DFT results

Compound & Space group & Functional & Result \\
\hline
MnV$_{5}$(PO$_{4}$)$_{6}$ & P1, #1 & HSE06 & calculated E$_{g}$ (direct) 0.82 eV \\
ScRhZn11 & C2/m & r²SCAN & 46 component of the elastic stiffness tensor in Voigt notation -0.9 GPa \\
AuGeTeO$_{6}$ & C2/c, #15 & r²SCAN & formation energy -1.0 eV atom⁻¹ \\
LaPt3Sb & I4mm & r²SCAN & La 5d orbital occupancy per atom 2.1; centroid of the occupied La 5d PDOS (E$_{F}$ = 0) -3.12 eV; La 4f orbital occupancy per atom 0.2; centroid of the occupied La 4f PDOS (E$_{F}$ = 0) -2.13 eV; Pt 5d orbital occupancy per atom 9.0; centroid of the occupied Pt 5d PDOS (E$_{F}$ = 0) -3.49 eV \\
BaOs$_{2}$Si$_{2}$ & Fddd, #70 & r²SCAN & plasma energy ħω_p 2.30 eV; v$_{F}$,rms 4.05 ×10⁵ m/s; bulk resistivity × electron mean free path 40.2 ×10⁻¹⁶ Ω m²; smallest principal plasma frequency 1.87 eV; maximum plasma energy ħω_p 2.89 eV; ρλ product along the best axis 25.2 ×10⁻¹⁶ Ω m² \\
Mo$_{2}$AlC MAX phase & P6$_{3}$/mmc, #194 & r²SCAN & N_4d(E$_{F}$) of Mo in states/(eV·Mo atom) 0.74; N_3p(E$_{F}$) of Al in states/(eV·Al atom) 0.10; N_2p(E$_{F}$) of C in states/(eV·C atom) 0.056 \\
Rb$_{2}$Au$_{3}$Tl & Pmma, #51 & r²SCAN & nearest-neighbour bond length d(Au–Tl) 2.77 Å; closest Au–Au contact distance 2.82 Å; nearest-neighbour bond length d(Rb–Au) 3.50 Å \\
CaSnB & P$\bar{6}$m2, #187 & r²SCAN & unscreened Drude plasma frequency ħω_p 4.32 eV; lowest principal unscreened plasma frequency 3.91 eV; lowest plasmon energy 13.75 eV; interband transition threshold 0.99 eV; α$_{s}$ (opaque sample) 59 %; visible transmittance T$_{vis}$ at a film thickness of 10 nm 57 % \\
Ag$_{4}$Zn$_{5}$ & I4/mmm, #139 & r²SCAN & unscreened Drude plasma frequency ħω_p 8.97 eV; lowest plasmon energy 9.65 eV; negative of the ratio of the real to the imaginary part of the permittivity at 633 nm 1.5; α$_{s}$ (opaque sample) 18 %; visible transmittance T$_{vis}$ at a film thickness of 10 nm 28 %; width of the hyperbolic region 0.00 eV \\
Ca$_{3}$La$_{2}$Pd$_{4}$ & P2$_{1}$/c, #14 & r²SCAN & average volume per atom 25 Å³/atom \\
VF2 & P42/mnm & r²SCAN+U & electric field gradient V$_{zz}$ at V 1.17 ×10²¹ V/m²; vanadium electric field gradient (EFG) asymmetry parameter 0.84; magnitude of the V quadrupole coupling constant 1.47 MHz; highest-frequency V NQR line 0.292 MHz; electric field gradient V$_{zz}$ at F -6.67 ×10²¹ V/m²; fluorine electric field gradient (EFG) asymmetry parameter 0.34 \\
Rb$_{2}$AgCrSe$_{4}$ & Fddd, #70 & r²SCAN+rVV10 & electric field gradient V$_{zz}$ at Cr 2.13 ×10²¹ V/m²; chromium electric field gradient (EFG) asymmetry parameter 0.14; magnitude of the Cr quadrupole coupling constant 7.74 MHz; highest-frequency Cr NQR line 3.88 MHz; electric field gradient V$_{zz}$ at Se -8.99 ×10²¹ V/m²; selenium electric field gradient (EFG) asymmetry parameter 0.59 \\